Calculated properties

* MoCl5 adsorbed on bare Ta(110), coverage 0.81 per nm², intact: rev-vdW-DF2 (remark: at best metastable, as a reacted form is lower in r2SCAN+rVV10) shortest bond from adsorbate Mo to surface Ta 2.64 Å